At the r2SCAN molecular dynamics level, the recoil ejection of HfF from the surface of fluorinated monoclinic HfO2(-111) at a coverage of 18.3 F nm⁻² (kick along the outward normal to the group HfF as a whole with ligands that it shared with its neighbours, which has 3 Hf-O, 3 Hf-F and 1 F-Hf bonds to the surface and whose Hf lies 2.23 Å below the highest atom, 1.31 nm² cell at 0 K, one trajectory after a recoil of 22.28 eV, the departing fragment being the kicked atoms with any ligands that hung on them, less any that have broken away) shows a magnetic moment within the departing fragment's atomic spheres (at 262.76 fs) of 0.00 μB.

At the r2SCAN molecular dynamics level, the recoil ejection of Al from the surface of aluminum (110) (clean starting surface, added chlorine coverage 6.7 nm⁻²) (kick along the outward normal to the Al atom, which has 7 Al-Al and 2 Al-Cl bonds to the surface and lies 2.08 Å below the highest atom, 0.90 nm² cell at 0 K, one trajectory after a recoil of 8.192 eV, the departing fragment being the kicked atoms with any ligands that hung on them, less any that have broken away) shows a magnetic moment within the departing fragment's atomic spheres (at 143.04 fs) of 0.00 μB, a magnetic moment within the departing fragment's atomic spheres (at 162.52 fs) of 0.18 μB and a magnetic moment within the departing fragment's atomic spheres (at 188.38 fs) of 0.11 μB.